Computed values

At the PBEsol ΔSCF on HSE06 geometries level, a Si atom (bonded to 3 O at 1.62 to 1.66 Å and 1 Si at 2.53 Å; 1.3 Å from the defect's centre; 2.2 Å into the amorphous SiO2 from the interface) at an O vacancy (charge 0; 2.5 Å into the amorphous SiO2 from the interface) in a stack of SiO₂ on (001) silicon (model 2) (remark: atoms' shifts narrowly missed their lab check; one small model of the interface; the frozen core made Si's shifts 12% too large in test molecules; includes this model's interface dipole) shows a core-level Si 2p binding-energy shift (relative to the mean line inside the Si without the defect) of 3.14 eV, an initial-state part of the Si 2p shift (relative to the mean line inside the Si without the defect) of 1.60 eV and a final-state (screening) part of the Si 2p shift (relative to the mean line inside the Si without the defect) of 1.54 eV.